* Rb4HCl2Br (P2/m): HISS theoretical largest spacing between adjacent energy levels near the Fermi level 4.914 eV, theoretical gap between the highest occupied and lowest unoccupied levels 4.914 eV
* Zr-Rh compound Zr₂Rh₂₅ (#71), close pair: PET-OMat-S (machine-learned potential) defect pairing energy (negative when pairing is favourable) 0.288 eV
* Ba-Zn-Ga compound BaZn₃Ga (#107): DFT (r2SCAN) a-axis lattice constant 4.517 angstrom, c 10.74 angstrom, volumetric mass density 6.113 g/cm3, mean distance to the closest neighbouring atom 2.784 angstrom, shortest interatomic distance 2.607 angstrom
* GeC (P2/m), neutral C vacancy (site 2 of 2), 32-atom cell: PBEsol+D3(BJ) (remark: doubtful: the moment doesn't fit the electron count, so bands are partly filled on this k-mesh) M_tot per cell 1.051 μ_B, max. atomic spin moment ms 0.482 μ_B
* La-Y-Ni compound LaY₂Ni₉ (#12), point defect Pd_Ni (site 3 of 3), 1 in 27: MACE-MPA-0 (machine-learned potential) ΔE_sub -0.4 eV
* Ga₃PAsSb (#156), point defect Se_P (site 1 of 2), 1 in 8: DFT-PBEsol (remark: doubtful) ΔE_sub 0.0 eV
* Cr2Fe4AlGa (P-4m2): optPBE-vdW (remark: doubtful) volume per atom 12 Å^3/atom
* La-Y-In compound La₄YIn₅ (#123), (101) facet, 11.2 Å film: rev-vdW-DF2 (remark: doubtful: it includes the strain energy of another functional's geometry) surface energy σ 1.2 J/m2
* TiTa2Ru4Al (P4/mmm), (110) surface, 6.6 Å film: DFT (r2SCAN) surface energy σ 2.6 J/m2
* lithium hexafluorogermanate(100) surface (#136), 9.2 Å film: r²SCAN+rVV10 surface energy σ 1.1 J/m2
* Cu₂Ir₂SO₅ (#8): DFT-PBEsol (remark: doubtful: the cell and its end members may not have kept one structure) enthalpy of mixing ΔH_mix from the C2/m end members IrCuO₃ and IrCuS₃ 42.73 meV/atom
* Ca-Y compound Ca₈Y (#139): hybrid DFT (HSE06) N(E) within ~0.2 eV of EF 0.882 states/eV per atom
* Sc-Pt-Zn compound ScPt₂Zn (#194), (11-20) facet, 10.6 Å film: DFT (r2SCAN) mean distance to the closest neighbouring atom 2.615 angstrom, vertical distance between the film's topmost and bottommost nuclei 8.566 angstrom, shortest interatomic distance 2.554 angstrom
* zinc-blende beryllium polonide (#216): hybrid DFT (HSE06) B0 52 GPa
* Zn-Al compound ZnAl₃ (#12), (010) facet, 7.0 Å film: DFT (LDA) electron work function 4.1 eV
* NbSe₂Cl₂ (#2), two-dimensional (2D) nanosheet, 1 layer: DFT (LDA) theoretical band-gap energy 1.1 eV
* V₅GaGe₂ (vanadium gallium germanide) (#140), (101) facet, 10.6 Å film: DFT-PBEsol surface energy σ 2.3 J/m2
* Pt-Pd-In compound Pt₂Pd₄In (#12): DFT (LDA) N(E) within ~0.2 eV of EF 0.980 states/eV per atom
* Mg-In compound Mg₅In (#155), (10-10) facet, 7.9 Å film: DFT (r2SCAN) mean distance to the closest neighbouring atom 3.073 angstrom, vertical distance between the film's topmost and bottommost nuclei 6.336 angstrom, shortest interatomic distance 3.015 angstrom
* Pb₃SeTe₂(010) surface (#59), 12.7 Å film: DFT (LDA) (remark: doubtful: it includes the strain energy of another functional's geometry) surface energy σ 0.3 J/m2
* Mn₃Ge (manganese germanide) (#221): DFT (r2SCAN) (remark: doubtful) ΔHf -0.1 eV per atom
* Mg-Sc-Hf compound MgScHf (#129), (100) facet, 6.3 Å film: WC electron work function 2.8 eV
* Sc3Pd2In3 (P-62m), Pb substituting for In, 1 in 9: r²SCAN+rVV10 (remark: doubtful: it includes the strain energy of another functional's geometry) ΔE_sub 0.2 eV
* Pt₃SeTe₅ (#157), neutral point defect Te_Pt, 27-atom cell: DFT-PBEsol N(E) within ~0.4 eV of EF 0.427 states/eV per atom